Formula  Space group  Method  Result
La2Ir3CuAl4  P-4m2  DFT-r2SCAN  DOS at E_F with SOC 0.67 per eV per atom; SOC-corrected cohesive energy 5.30 eV/atom
FeRhPt2  P4/mmm  DFT-r2SCAN  DOS at E_F with SOC 0.65 per eV per atom; SOC-corrected cohesive energy 5.30 eV/atom
TaRh2  C2/m  DFT-r2SCAN  DOS at E_F with SOC 0.64 per eV per atom; SOC-corrected cohesive energy 6.62 eV/atom
Zr3Co2AuAl3  P-62m  DFT-r2SCAN  DOS at E_F with SOC 0.21 per eV per atom
Pt12In3Sb  P4/mmm  DFT-r2SCAN  DOS at E_F with SOC 0.44 per eV per atom
Zr8C3Sb2N3  P-3m1  DFT-r2SCAN  DOS at E_F with SOC 0.41 per eV per atom
La2PdAu  Pmc21  DFT-r2SCAN  DOS at E_F with SOC 0.84 per eV per atom
AuGaSn  P4/nmm  DFT-r2SCAN  DOS at E_F with SOC 0.36 per eV per atom
La4Pt3Sn  Pmm2  DFT-r2SCAN  DOS at E_F with SOC 0.57 per eV per atom
Y3Au  Cmcm  DFT-r2SCAN  DOS at E_F with SOC 0.87 per eV per atom
KHgMnBr6  P-31c  r2SCAN+U+rVV10  DOS at E_F with SOC 0.59 per eV per atom
InAlSn  F-43m  DFT-r2SCAN  DOS at E_F with SOC 0.21 per eV per atom
Hf2Au8Al  Immm  DFT-r2SCAN  DOS at E_F with SOC 0.28 per eV per atom
Mg3Pt4Al  P4/mmm  DFT-r2SCAN  DOS at E_F with SOC 0.27 per eV per atom; SOC-corrected cohesive energy 4.60 eV/atom
Y4MgAuZn2  R-3m  DFT-r2SCAN  DOS at E_F with SOC 0.67 per eV per atom
Y3Ni6Sn5  Immm  DFT-r2SCAN  DOS at E_F with SOC 0.80 per eV per atom
MnNi2Pt  P4/mmm  DFT-r2SCAN  DOS at E_F with SOC 0.48 per eV per atom; SOC-corrected cohesive energy 4.73 eV/atom
WMoCr2  Fm-3m  DFT-r2SCAN  DOS at E_F with SOC 0.47 per eV per atom
Sc2AuS  Cmcm  DFT-r2SCAN  DOS at E_F with SOC 0.52 per eV per atom
Sc2HfSb3  I4/mmm  r2SCAN+rVV10  DOS at E_F with SOC 0.33 per eV per atom
TlV2O6  C2/m  DFT-r2SCAN  DOS at E_F with SOC 0.39 per eV per atom
shandite-type Pd3Pb2S2  -  DFT-r2SCAN  DOS at E_F with SOC 0.28 per eV per atom
La2ZnSn  Fm-3m  DFT-r2SCAN  DOS at E_F with SOC 0.63 per eV per atom
NbPt5Al  P4/mmm  DFT-r2SCAN  DOS at E_F with SOC 0.22 per eV per atom; SOC-corrected cohesive energy 5.85 eV/atom
La6Pt3Ag  P2_1/m  DFT-r2SCAN  DOS at E_F with SOC 0.99 per eV per atom
Ca2Pd4Bi3  Cmce  DFT-r2SCAN  DOS at E_F with SOC 0.35 per eV per atom
LaPt2AlSi  P4/nmm  DFT-r2SCAN  DOS at E_F with SOC 0.59 per eV per atom; SOC-corrected cohesive energy 5.67 eV/atom
Sc6Co2Te  Immm  DFT-r2SCAN  DOS at E_F with SOC 0.68 per eV per atom
Ca2MgCu3Sn4  P-4m2  DFT-r2SCAN  DOS at E_F with SOC 0.38 per eV per atom
Pt3IrTe8  C2/m  r2SCAN+rVV10  DOS at E_F with SOC 0.18 per eV per atom
V6PtSb  Pm-3  DFT-r2SCAN  DOS at E_F with SOC 1.03 per eV per atom
Bi2Te2Cl  C2/m  r2SCAN+rVV10  DOS at E_F with SOC 0.22 per eV per atom